Simulation summary

## Nb in Im-3m, no. 229, (001) biaxial strain, ε = +2%
GFN1-xTB (tight binding) results
elastic strain energy: 6.523 meV atom⁻¹
mean in-plane normal stress in the tension-positive convention: 2.492 GPa